Calculated properties

Crystal, Symmetry, System, Theory, "Nearest-neighbour distance dNN of H (neighbour: As), charge +1 [angstrom]", "Nearest-neighbour distance dNN of H (neighbour: Al), charge -1 [angstrom]"
Al4Sb3As, P-43m, "interstitial H, an ordered alloy", r²SCAN+rVV10, 1.54, 1.80